Computed values

compound; symmetry; case; method; remark; result
Ni2InBi; P-6m2; -; vdW-DF3-opt1; -; density of states within about 0.4 eV of the Fermi level 0.643 states/eV per atom
Ti3AlC; Pm-3m; Sc substituting for Ti, 1 in 24; AM05; -; density of states within about 0.4 eV of the Fermi level 0.663 states/eV per atom
NbRhCo4; F-43m; Fe-for-Co substitution, 1 in 16; HSE06; doubtful: the cell isn't fully relaxed; "density of states within about 0.4 eV of the Fermi level 0.378 states/eV per atom; spin polarisation near the Fermi level -30.06 %; net spin moment of the cell 32.35 μB; largest spin moment on one atom 3.307 μB"
HfWSi; Pnma; neutral Si-site vacancy, 24-atom cell; r2SCAN; -; density of states within about 0.4 eV of the Fermi level 0.410 states/eV per atom
Au9AgIn2; P4/mmm; -; HSE12s; -; density of states within about 0.4 eV of the Fermi level 0.257 states/eV per atom
IrAg2Zn5; C2/m; Pt-for-Ir substitution, 1 in 4; HSE06; -; density of states within about 0.4 eV of the Fermi level 0.244 states/eV per atom
Ba4PdCuZn2; P-6m2; Li-for-Zn substitution (next to 3 Pd), 1 in 8; r2SCAN+rVV10; -; density of states within about 0.4 eV of the Fermi level 0.830 states/eV per atom
Sc6AsP2Sb3; C2/m; neutral O in an interstitial position, 36-atom cell; r2SCAN+D3(BJ); -; density of states within about 0.4 eV of the Fermi level 0.229 states/eV per atom
Ti2GaC MAX phase; P63/mmc; Cu substituting for Ga, 25% Cu; HSE06; -; density of states within about 0.4 eV of the Fermi level 0.360 states/eV per atom
Ti4Nb4Si5Ge3; Pm; -; HSEsol; -; density of states within about 0.4 eV of the Fermi level 0.384 states/eV per atom
sudovikovite (platinum(IV) selenide); -; Te-for-Pt substitution, 1 in 9; LDA; -; density of states within about 0.4 eV of the Fermi level 0.257 states/eV per atom
Pd2BiO4; P-1; -; r2SCAN+SOC; -; density of states within about 0.4 eV of the Fermi level 0.216 states/eV per atom
Nb3Cu2; I4/mmm; vanadium-for-Nb substitution (next to 2 Cu and 12 Nb), 1 in 15; PBEsol; -; density of states within about 0.4 eV of the Fermi level 0.631 states/eV per atom
Ni2CuTeS5; Cm; -; r2SCAN+rVV10; -; density of states within about 0.4 eV of the Fermi level 0.523 states/eV per atom
fluorite-type PtSn2; -; Sb-for-Pt substitution, 1 in 8; OFR2; doubtful; density of states within about 0.4 eV of the Fermi level 0.490 states/eV per atom
PdTeI; P42/mmc; Se substituting for Te, 1 in 8; HISS; doubtful: the cells may differ in a second way, such as a distortion that only some of them made, so their differences needn't come from the stated change; density of states within about 0.4 eV of the Fermi level 0.117 states/eV per atom